hydroxylated m-HfO2(001) slab with 7.6 bridge-bonded OH per nm² of surface, surface Hf atom (bonded to 5 O, and to F of the adsorbate; 1.2 Å below the adsorbate-free surface's top heavy atom) beside reacted XeF2 (split into Xe (with no bond to the surface) and 2 × F (on Hf)), coverage 0.95 per nm² / PBEsol ΔSCF on r²SCAN+rVV10 geometries (remark: its lab check passed, but had no case like this; other products may be lower; less sure for a transition metal in a compound) / core-level Hf 4f7/2 binding-energy shift (relative to the substrate's own line): 0.46 eV